DFT results

* beta-Si3N4 (P6_3/m), Cr substituting for Si, charge 0, spin 1, about Cs symmetry, nucleus: N with 2 Si at 1.71 to 1.72 Å and 1 Cr at 1.84 Å, 1.84 Å from the atom with the most spin, mean of 2 alike: HSE06 hybrid DFT principal component of A(¹⁴N) with the smallest absolute value -2.37 MHz, ¹⁴N HFC principal value Aii (second largest in magnitude) -4.54 MHz, largest-magnitude principal value of the ¹⁴N hyperfine tensor -6.34 MHz, core contribution to A_iso(¹⁴N) -0.14 MHz
* sinoite (Si2N2O), oxygen–silicon divacancy, charge 0, spin 1, about C1 symmetry, nucleus: N with 2 Si at 1.69 Å, with the most spin: HSE06 hybrid DFT (remark: the ground state is unsure) principal component of A(¹⁴N) with the smallest absolute value 4.75 MHz, ¹⁴N HFC principal value Aii (second largest in magnitude) 5.26 MHz, largest-magnitude principal value of the ¹⁴N hyperfine tensor 59.7 MHz, core contribution to A_iso(¹⁴N) -17.9 MHz
* wurtzite GaN (P6_3mc), Sb substituting for N, charge +1, spin 1/2, about C1 symmetry, nucleus: N with 4 Ga at 1.91 to 1.98 Å, 3.26 Å from the atom with the most spin: HSE06 hybrid DFT principal component of A(¹⁴N) with the smallest absolute value 6.38 MHz, ¹⁴N HFC principal value Aii (second largest in magnitude) 6.45 MHz, largest-magnitude principal value of the ¹⁴N hyperfine tensor 20.4 MHz, core contribution to A_iso(¹⁴N) -4.62 MHz
* wurtzite AlN, defect pair of B substituting for Al and an Al vacancy, charge 0, spin 3/2, about C1 symmetry, nucleus: N with 3 Al at 1.86 to 1.88 Å, 3.51 Å from the atom with the most spin: HSE06 hybrid DFT principal component of A(¹⁴N) with the smallest absolute value -0.51 MHz, ¹⁴N HFC principal value Aii (second largest in magnitude) -0.56 MHz, largest-magnitude principal value of the ¹⁴N hyperfine tensor 32.3 MHz, core contribution to A_iso(¹⁴N) -10.9 MHz